MoO3 (amorphous, OH: 4.1 nm⁻², Mo native oxide model) vs SiO2 (amorphous, OH: 4.1 nm⁻²), initial uptake of HfCl4 after the inhibitor acetic acid (100 Pa; a full layer wherever it stays), precursor partial pressure 10 Pa; transition-state theory on ωB97M-V//r²SCAN+rVV10 (no better than guessing on published processes) (remark: r2SCAN+rVV10 missed its lab check on sticking probabilities; first steps on ideal surfaces, not a film's selectivity; one patch of a glass that a learned potential made; the limits are for a further step that takes 1 s or no time; the slab has a lower form; this approach missed its lab check on selectivity; uptake on SiO2 may be too low; uptake on oxidised Mo is rough); lower limit of log10 of the uptake rate on oxidised Mo over that on SiO2 (150 °C): -6.0; lower limit of log10 of the uptake rate on oxidised Mo over that on SiO2 (250 °C): -8.2; upper limit of log10 of the uptake rate on oxidised Mo over that on SiO2 (150 °C): 1.8; upper limit of log10 of the uptake rate on oxidised Mo over that on SiO2 (250 °C): 1.7